Computed values

r2SCAN+rVV10 run on clean arsenic-terminated silicon (001) surface, 2×1, reaction Pb (adatom) + As (top layer) → Pb (top layer) + As (adatom) (incorporation of an adatom), 2.36 nm² cell finished: mean Pb–host bond length (Pb as an adatom) = 2.79 Å, mean bond length ⟨d(Pb–host)⟩ for Pb in the first surface layer = 2.86 Å
r2SCAN meta-GGA run on dangling bond on an As atom back-bonded to one As, one Ga and one In, near the interface between Al2O3 and In0.5Ga0.5As(001) terminated by As, 1.4 Å into the In0.5Ga0.5As from interface 2, the lower As-terminated (001) face of In0.5Ga0.5As against Al2O3, total charge 0, reaction: among the atoms of As-Cl + H2O, a step that breaks As-Cl, Al-O, Al-O and O-H and forms As-O, O-H, O-Al, Al-Cl and Al-O (remark: one path at one site in one model; a more direct path may be much lower; an end point may not be fully relaxed; more than one step, with one saddle converged; the path dips below its start; only H's modes are counted, with one too many at the saddle; not checked against measurements) finished: ΔZPE of the forward barrier for H = -0.103 eV, ZPE correction to the forward barrier (D) = -0.073 eV, zero-point energy correction to the reverse barrier for hydrogen = -0.083 eV, zero-point energy correction to the reverse barrier for deuterium = -0.059 eV, zero-point energy correction to the reaction energy, with hydrogen = -0.020 eV, difference in zero-point energy between products and reactants, with deuterium = -0.014 eV
r2SCAN+rVV10 run on adsorbed Sb6 cluster on the basal plane of monolayer 1T-HfS2, lowest flat-lying form (remark: the flat form isn't level) finished: min. d(Sb–Sb), intracluster = 2.70 Å, distance to the nearest surface S atom = 2.66 Å, net Bader charge of the cluster = 0.77 e, cluster-projected net spin moment, Hirshfeld scheme = 0.8 Bohr magnetons, energy to detach the cluster from the support with its shape held frozen (positive if bound) = 1.57 eV
HSE06 hybrid DFT run on β-Ga2O3, Ca dopant on a Ga site (Ca_Ga), on the Ga site with 6 O neighbours at a mean 2.00 Å, net spin 1 μB at charge 0 and 0 μB at charge -1 (remark: the host also self-traps holes; from an extrapolated curve; such barriers missed their lab check, and real ones can be far lower) finished: classical h⁺ capture barrier (CCD curve crossing, q_initial = -1) = 0.01 eV, Marcus hole-capture barrier, q = -1 = 0.03 eV
HSE06 ΔSCF on r2SCAN+rVV10 geometries run on a-Al2O3 functionalized with OH at 7.2 groups/nm², Ti atom (bonded to 4 O, and to O of the surface) of intact adsorbed Ti(OiPr)4, coverage 0.45 per nm² (remark: its lab check passed, but had no case like this; one small patch, and a learned potential made the glass; the surface is metastable, as it has a lower form; its calibration, in a metal, may not carry over; a bond of the surface opens; less sure, as electrons probably drifted into a level that the hole pulls down; less sure for a transition metal in a compound) finished: binding energy E_b of the titanium 2p3/2 level with respect to the vacuum level of the surface without adsorbates (calibrated to one measured line) = 463.42 eV
transition-state theory with Eckart tunneling on ωB97M-V//ωB97X-D3(BJ) run on gas-phase reaction Ta(CH3O)Cl4 + CH3OH → Ta(CH3O)2Cl3 + HCl (remark: this method missed its lab check on rates; overstated, as the saddle lies below the reactants) finished: decadic logarithm of the reaction rate constant in cm³ per molecule per second at 100 °C in the high-pressure limit = -13.2, decadic logarithm of the reaction rate constant in cm³ per molecule per second at 200 °C in the high-pressure limit = -13.5, decadic logarithm of the reaction rate constant in cm³ per molecule per second at 300 °C in the high-pressure limit = -13.7, decadic logarithm of the reaction rate constant in cm³ per molecule per second at 400 °C in the high-pressure limit = -13.7
r2SCAN meta-GGA run on 4H-SiC in P63mc, Cl on C's site next to Sc on Si's site, in its lowest form at each charge (remark: not checked against measurements) finished: minimum principal component of the elastic dipole tensor, charge state +1, Fermi level at the valence band maximum (positive for expansion) = 11.5 eV, middle eigenvalue of the elastic dipole tensor, charge state +1, E_F at the valence band maximum (positive for lattice expansion) = 36.2 eV, maximum eigenvalue of the elastic dipole tensor P_ij for q = +1 and E_F = E_VBM (positive = expansive) = 37.6 eV
harmonic transition-state theory on r2SCAN+rVV10//rev-vdW-DF2 run on C2H5(ads) → C2H4(ads) + H(ads) on Al-terminated D023-ZrAl3(110) (remark: the same calculation in rev-vdW-DF2 missed its lab check on barriers) finished: log₁₀ of the forward rate constant k_f (s⁻¹) at 200 °C = 0.6, log₁₀ of the forward rate constant k_f (s⁻¹) at 300 °C = 2.7, log₁₀ of the forward rate constant k_f (s⁻¹) at 400 °C = 4.2, log10 of the reverse reaction rate per site in s⁻¹ at unit coverages and 300 °C = 3.7
HSE06 hybrid DFT run on monoclinic ZrO2 in P21/c, no. 14, Os dopant on a Zr site (Os_Zr), charge -3, spin 1/2, about C1 symmetry, nucleus: Zr with 7 O at 2.10 to 2.25 Å, 2.9 Å from the atom with the most spin (remark: hardly checked against measurements for such a metal; this charge is never the stable one; the isotropic part is numerically unsure by about 3 MHz; the isotropic part lacks core polarization) finished: ⁹¹Zr principal hyperfine coupling constant of smallest magnitude = -1.04 MHz, ⁹¹Zr principal hyperfine coupling constant of intermediate magnitude = -4.46 MHz, A(⁹¹Zr) principal value (largest in magnitude) = -5.48 MHz
HISS run on near-interfacial C_i defect in an a-Al2O3/a-InGaZn4O7 stack, 1.8 Å into the amorphous InGaZn4O7 from interface 1, bonded to 3 O at charge +4, bonded to 1 O + 2 Zn at charge 0 (remark: one site in one model; one charge is only metastable; not converged with the cell's size; its depth differs with its charge; the same calculation in HSE06 missed its lab check) finished: (+2/+1) charge transition level above the a-InGaZn4O7 VBM = 4.50 eV
DD-r2SCAN run on diamond cubic Si in Fd-3m, Zn on Si's site next to interstitial Cr, net spin 4 μB at charge 0 and 5 μB at charge -1 (remark: such values missed their lab check) finished: vertical transition energy for radiative electron capture, initial charge state 0 = 0.22 eV, vertical photoionization energy for electron emission from charge state -1 = 0.38 eV, vertical luminescence energy for valence-band hole capture, initial defect charge -1 = 0.76 eV, vertical optical transition energy for hole ionization at q = 0 = 0.93 eV
r2SCAN+rVV10 run on one Re atom on free-standing monolayer 1H-MoS2 with Nb in place of one Mo (remark: not checked against measurements; assumes that the spin changes freely; a lower state that displaces an atom of the sheet isn't counted) finished: barrier to cross the sheet from its most stable binding site = 2.96 eV
HSE06 hybrid DFT run on zinc-blende GaP in F-43m, Ru on Ga's site, charge -1, spin 1, about C3v symmetry, nucleus: P with 4 Ga at 2.35 to 2.37 Å, 5.95 Å from the atom with the most spin, mean of 6 alike (remark: the ground state is unsure; the isotropic part lacks core polarization) finished: eigenvalue of A(³¹P) closest to zero = 31.8 MHz, intermediate-magnitude principal value of the ³¹P hyperfine tensor = 32.3 MHz, ³¹P HFC A_zz (principal value of largest magnitude) = 42.1 MHz
rev-vdW-DF2 run on reaction H2* + Cl* → HCl* + H* on Al/Cu-terminated η2-CuAl(001) (axes b < c < a) finished: length of the breaking H-H bond at the TS = 3.10 Å, r(H···Cl) of the newly forming bond in the transition structure = 1.30 Å, imaginary frequency of the transition state (magnitude, rigid slab) = 128 1/cm, net adsorbate charge at the transition state from Bader analysis = -0.58 e, change in forward activation energy on including zero-point energy = 0.02 eV
GGA-PBEsol run on InGaZnO4 (amorphous, surface OH: 6.9 nm⁻²), band of the Ga-O stretch of O bonded to Ga and Si (mixed with the symmetric Si-O stretch of O bonded to Ga and Si; the lower in wavenumber of 2 such; one mode per cell) at the reacting site after the step O-H* + O-SiMe2(NMe2)* → (O)2SiMe2* + HNMe2 (earlier: SiMe2(NMe2)2 binds at O-H and loses NMe2 as HNMe2), 1.2 nm² cell (remark: not checked against measurements; one small patch, and a learned potential made the glass; the product may have lower forms) finished: absolute IR intensity A per cell (E-field perpendicular to the surface) = 17 km/mol
optB88-vdW//rev-vdW-DF2 run on SiI2 adsorbed on Mo/Si-terminated tetragonal MoSi2(110) (remark: the same calculation in rev-vdW-DF2 missed its lab check on binding energies; some starts fell apart, so it may be short-lived) finished: adsorption free energy in the harmonic approximation at 200 °C and 10 Pa = -1.94 eV, adsorption free energy in the harmonic approximation at 300 °C and 10 Pa = -1.67 eV, adsorption free energy in the harmonic approximation at 400 °C and 10 Pa = -1.41 eV
PBE0-D3(BJ)//ωB97X-D3(BJ) run on gas-phase oxidative addition of H2S to RhCl(PF3) to form RhH(SH)Cl(PF3) (remark: the same calculation in ωB97M-V missed its lab check on activation energies; part of the path wasn't followed, so the barrier may be higher) finished: singlet TS enthalpy at 298 K with respect to the isolated reactants = -99.6 kJ mol⁻¹
transition-state theory on RPBE//r2SCAN+rVV10 run on H/GaN(000-1), reaction GeH4(g) + H* → GeH3* + H2(g) (exchange with a surface group; the molecule's Ge atom gives one of its own H atoms to the leaving group, and takes the surface's) at a surface N atom, H on three top atoms in four, 1.05 nm² cell (remark: not checked against measurements; a lower path may exist) finished: decadic logarithm of the rate per available site in 1/s, from the gas phase over the barrier, at 1 Torr and 700 °C = -7.2, decadic logarithm of the rate per available site in 1/s, from the gas phase over the barrier, at 1 Torr and 900 °C = -4.6, decadic logarithm of the rate per available site in 1/s, from the gas phase over the barrier, at 1 Torr and 1100 °C = -2.7
GGA-PBEsol run on bare Ru(0001), band of the C-H stretch of CH3 bonded to C (the higher in wavenumber of 2 such; one mode per cell) at the reacting site after the step AlMe2(OiPr) → AlMe(OiPr)* + Me*, 1.0 nm² cell (remark: such values missed their lab check in r2SCAN+rVV10; the product may have lower forms) finished: harmonic frequency = 2977 1/cm
PBE0-D3(BJ)//ωB97X-D3(BJ) run on the gas-phase ligand exchange Ru(CH2CHCH2)2(cod) + BH3 → RuH(CH2CHCH2)(cod) + BH2CH2CHCH2, cod: 1,5-cyclooctadiene (remark: not checked against measurements; one step's saddle wasn't found in DFT) finished: H(TS) − ΣH(isolated starting reactants) at 298 K for step 1 of 2 on the singlet path = 30.2 kJ mol⁻¹
HSE06 hybrid DFT run on bixbyite In2O3 in Ia-3, Hf on In's site next to Zn on In's site, charge +1, spin 1/2, on the In site with 6 O at a mean 2.19 Å and the In site with 6 O at a mean 2.19 Å, about C1 symmetry, nucleus: In with 6 O at 2.12 to 2.43 Å, 2.43 Å from the atom with the most spin (remark: a lower, rearranged state exists; the isotropic part lacks core polarization) finished: Fermi contact hyperfine parameter a of ¹¹⁵In = -182 MHz, ¹¹⁵In dipolar hyperfine coupling T (A∥ = A_iso + 2T) = 1.90 MHz
optB88-vdW//rev-vdW-DF2 run on atomic H adsorbed on Si-terminated NbSi2(10-12) precovered with 7.8 F per nm², 1.53 nm² cell (remark: the same calculation in rev-vdW-DF2 missed its lab check on clean surfaces; the surface itself rearranges; the layer has a lower arrangement that the search missed) finished: formation energy w.r.t. H2 gas = -0.27 eV, ΔE_ads relative to the clean surface (positive = weaker adsorption) = 0.15 eV
HSE06 on r2SCAN geometries run on ZnTe (F-43m) with Br on 3.12% of the Te sites (5.6×10²⁰ cm⁻³), periodic array of neutral dopants, at the undoped r2SCAN+rVV10 lattice, no spin-orbit coupling (remark: this method missed its lab check; the sampled k-points may miss some valleys) finished: optical effective mass of electrons m*_opt = 0.250 m0, ħω_p = 1.75 eV
optB88-vdW//rev-vdW-DF2 run on balanced reaction 5 Mo(CO)6 + 3 SiH3CH3 → Mo5Si3 + 30 CO + 3 H2 + 3 CH4 (solid Mo5Si3, all other species gaseous) (remark: this method missed its lab check, putting depositions too far uphill) finished: electronic energy of reaction = 21.59 eV, free energy change of the reaction at 200 °C, 1 bar of each gas = 1.56 eV, free energy change of the reaction at 300 °C, 1 bar of each gas = -2.28 eV, free energy change of the reaction at 400 °C, 1 bar of each gas = -6.07 eV